Calculated properties

S substituting for Se (3-fold site) in a sheet of As2Se3 (1 in 27) was studied in PBEsol+D3 (remark: doubtful: it includes the strain energy of another functional's geometry), where its substitution energy equals -0.06 eV.
Cd substituting for Nb in A15 Nb3Si [Pm-3n] (1 in 24) was studied in PET-OMAD-S (machine-learned potential), where its substitution energy equals 1.31 eV.
The Al$_\text{Mg}$ defect in Ca$_{4}$MgAu [F-43m] (1 in 4) was studied in r2SCAN+SOC, where its substitution energy equals -0.26 eV.
In substituting for Ti in L12 TiPt3 [Pm-3m] (1 in 8) was studied in r²SCAN (remark: doubtful), where its substitution energy equals 1.26 eV.
Within GGA-PBEsol, the Ge$_\text{Co}$ defect in Heusler MnCo$_{2}$Sn (1 in 16) is found to have a substitution energy of 1.88 eV.
Within GGA-PBEsol, the Li$_\text{Zn}$ defect (site 4 of 4) in MgZn$_{2}$O$_{3}$ [P3m1] (1 in 16) is found to have a substitution energy of 0.64 eV.
The Pb$_\text{Mg}$ defect in Ba$_{2}$MgAl$_{7}$ [P-4m2] (1 in 4) was studied in r²SCAN, where its substitution energy equals -0.03 eV.
Within r2SCAN+rVV10, Hg substituting for Zn (site 1 of 3) in MgCdZn6S8 [P-42m] (1 in 12) is found to have a substitution energy of 1.55 eV.
Within r2SCAN+D3(BJ), the Bi$_\text{Ti}$ defect in perovskite calcium titanium trioxide [Pnma] (1 in 8) is found to have a substitution energy of 8.67 eV.
The Sb$_\text{Te}$ defect (site 3 of 4) in Cd$_{5}$ZnS$_{2}$Te$_{4}$ [P1] (1 in 8) was studied in HSE (remark: doubtful: it includes the strain energy of another functional's geometry), where its substitution energy equals 1.86 eV.
Within SG4, the B$_\text{C}$ defect in HfNb$_{3}$CN$_{2}$ [C2] (1 in 5) (remark: doubtful: it includes the strain energy of another functional's geometry) is found to have a substitution energy of 0.59 eV.
Within r2SCAN+rVV10, the Pb$_\text{As}$ defect in γ-SrRh$_{2}$As$_{2}$ (1 in 10) is found to have a substitution energy of 1.22 eV.
Within MS0, the In$_\text{Mg}$ defect in BaMgAg [Pnma] (1 in 8) (remark: doubtful: it includes the strain energy of another functional's geometry) is found to have a substitution energy of -0.63 eV.
Within optB88-vdW, the Pd$_\text{Ta}$ defect in Ba$_{2}$LaTaO$_{6}$ [R-3] (1 in 4) (remark: doubtful: it includes the strain energy of another functional's geometry) is found to have a substitution energy of 10.59 eV.
The Si$_\text{Ga}$ defect in In$_{3}$GaP$_{2}$Sb$_{2}$ [P1] (1 in 4) was studied in mBEEF (remark: doubtful: it includes the strain energy of another functional's geometry), where its substitution energy equals 1.31 eV.
Within BEEF-vdW, Te substituting for I in Cd2P3I [C2/c] (1 in 6) is found to have a substitution energy of 1.37 eV.
The Ta$_\text{Hf}$ defect in HfFe$_{4}$Pt [F-43m] (1 in 4) was studied in rVV10 (remark: doubtful: it includes the strain energy of another functional's geometry), where its substitution energy equals 0.51 eV.
Within optPBE-vdW, the Co$_\text{Ni}$ defect in ScRhNiZn [F-43m] (1 in 8) is found to have a substitution energy of 0.27 eV.
V substituting for Nb in Ti3NbGe8 [C222] (1 in 4) was studied in HSE, where its substitution energy equals 0.79 eV.
Within MACE-MPA-0 (machine-learned potential), the Te$_\text{I}$ defect in Li$_{3}$ClI$_{2}$ [Imm2] (1 in 10) is found to have a substitution energy of 2.06 eV.
Within r2SCAN+SOC, the H$_\text{Ge}$ defect in zinc-blende Si$_{0.5}$Ge$_{0.5}$ (1 in 27) (remark: doubtful: it includes the strain energy of another functional's geometry) is found to have a substitution energy of 2.94 eV.
The Zn$_\text{Li}$ defect in Li$_{2}$CrF$_{6}$ [P4$_{2}$/mnm] (1 in 8) was studied in r²SCAN (remark: doubtful), where its substitution energy equals 0.40 eV.
Within HSE, the Ga$_\text{Ti}$ defect in titanium disulphide (TiS$_{2}$) [I4$_{1}$/amd] (1 in 8) is found to have a substitution energy of 4.03 eV.
The Hg$_\text{Zn}$ defect (14-fold site) in Cu$_{4}$Zn$_{8}$Sn [C2/m] (1 in 16) was studied in PET-MAD-S 1.6 (machine-learned potential), where its substitution energy equals 0.52 eV.
Within HSE, the P$_\text{Te}$ defect in ZrInTe [P4/nmm] (1 in 8) is found to have a substitution energy of 0.44 eV.
Within BEEF-vdW, the Sn$_\text{Si}$ defect (next to 3 Pt and 6 Zr) in ZrPtSi [P31m] (1 in 9) is found to have a substitution energy of 1.68 eV.
The Se$_\text{Te}$ defect (site 2 of 2) in Cd$_{5}$ZnS$_{4}$Te$_{2}$ [P3m1] (1 in 8) was studied in r²SCAN, where its substitution energy equals -0.65 eV.
Al substituting for Ga (site 2 of 4) in Ga8PAs7 [R3] (1 in 16) was studied in DFT-LDA, where its substitution energy equals -0.28 eV.
Mg substituting for Ag in Ag2MnF5 [C2/c] (1 in 8) was studied in HSE (remark: doubtful: two programs disagree under PBEsol), where its substitution energy equals -5.50 eV.
Within HSE, the Ni$_\text{Pd}$ defect (site 2 of 3) in Zr$_{3}$Pd$_{4}$ [R-3] (1 in 16) is found to have a substitution energy of 1.19 eV.
Mg substituting for In in Ca5In [P4/mmm] (1 in 4) was studied in DFT-LDA, where its substitution energy equals 0.88 eV.
Within mBEEF, the Fe$_\text{Sn}$ defect in ilmenite-type calcium metastannate (1 in 8) (remark: doubtful: it includes the strain energy of another functional's geometry) is found to have a substitution energy of 2.52 eV.